[r2SCAN] CuAsTe [#62]: density = 5.96 g/cm³, energy above competing phases = -5 meV/atom, cohesive energy = 3.08 eV/atom, states at Fermi level = 0.18 per eV per atom
[LAK] SrMgSi (strontium magnesium silicide) [#62]: density = 3.06 g/cm³, energy above competing phases = 20 meV/atom
[r2SCAN+U] Tl2MoF5 (thallium molybdenum fluoride) [#15]: density = 6.88 g/cm³, energy above competing phases = -43 meV/atom
[r2SCAN+rVV10] BeGeAs2 [I-42d]: density = 4.90 g/cm³, energy above competing phases = -66 meV/atom, cohesive energy = 3.76 eV/atom
[r2SCAN] Nb2BS [#194]: density = 6.68 g/cm³, energy above competing phases = -12 meV/atom, cohesive energy = 6.52 eV/atom, states at Fermi level = 0.32 per eV per atom
[r2SCAN] Ti2Ta3W [P-1]: density = 13.15 g/cm³, energy above competing phases = 35 meV/atom, cohesive energy = 6.87 eV/atom, states at Fermi level = 1.15 per eV per atom
[r2SCAN+U] BaSm2NiO5 (barium samarium nickel oxide) [#71]: density = 7.40 g/cm³, energy above competing phases = -5 meV/atom
[r2SCAN] Li2NiGe2 (lithium nickel germanide) [#55], no spin: density = 4.72 g/cm³, cohesive energy = 3.38 eV/atom, states at Fermi level = 0.438 per eV per atom
[r2SCAN] BaBe3O4 (barium beryllium oxide) [#190]: density = 4.39 g/cm³, energy above competing phases = 9 meV/atom, cohesive energy = 6.04 eV/atom
[r2SCAN+U] CoSn2O5 (cobalt tin oxide) [#63]: density = 5.98 g/cm³
[r2SCAN] Ba2RhGe (barium rhodium germanide) [#160]: density = 4.95 g/cm³, energy above competing phases = 47 meV/atom, cohesive energy = 3.91 eV/atom, states at Fermi level = 0.81 per eV per atom
[r2SCAN] intermetallic Sr3Ni3Ga4 [#160]: density = 5.60 g/cm³, energy above competing phases = -23 meV/atom, cohesive energy = 3.54 eV/atom, states at Fermi level = 0.25 per eV per atom